TaNb2C3 (Immm) by MACE-MPA-0 (machine-learned potential) (remark: without LO-TO splitting) → highest Γ-point phonon frequency 627 cm^-1
Al2B2N3P (Cm, no. 8) by PET-MAD-S 1.6 (machine-learned potential) (remark: without LO-TO splitting) → highest Γ-point phonon frequency 959 cm^-1